Simulation summary

r²SCAN+rVV10 predicts that P21/c ZrO2 with 6.25% of the cations replaced by Y and 6.25% by Nb (Zr28Y2Nb2O64 SQS supercell, one configuration, matched to the polar phase's (001) plane at +2% biaxial strain, own lowest-energy orientation) (remark: not checked against measurements) has a min(apc, bpc, cpc) of 5.159 Å, a length of the middle pseudocubic axis of 5.170 Å and a longest pseudocubic lattice parameter of 5.381 Å.
GGA-PBEsol gives monoclinic P21/c Hf0.5Zr0.5O2 doped with 6.25% Ge on the cation sites (stress-free, Hf15Zr15Ge2O64 SQS supercell, one configuration) (remark: not checked against measurements) a min(apc, bpc, cpc) of 5.098 Å, a length of the middle pseudocubic axis of 5.146 Å and a longest pseudocubic lattice parameter of 5.309 Å.
LDA predicts that Ge-doped t-Hf0.5Zr0.5O2 (P42/nmc, 6.25% Ge on cation sites) (Hf15Zr15Ge2O64 SQS supercell, one configuration, matched to the polar phase's (111) plane at -3% biaxial strain, own lowest-energy orientation) (remark: not checked against measurements; the tetragonal cell is distorted, and is tetragonal only on average) has a min(apc, bpc, cpc) of 4.993 Å, a length of the middle pseudocubic axis of 5.002 Å and a longest pseudocubic lattice parameter of 5.166 Å.
LDA gives monoclinic (P21/c) HfO2 with Nd on 12.5% of the cation sites and compensating vacancies on 3.12% of the O sites (stress-free, one quasi-random Hf28Nd4O62 cell) (remark: not checked against measurements) a min(apc, bpc, cpc) of 5.118 Å, a length of the middle pseudocubic axis of 5.181 Å and a longest pseudocubic lattice parameter of 5.261 Å.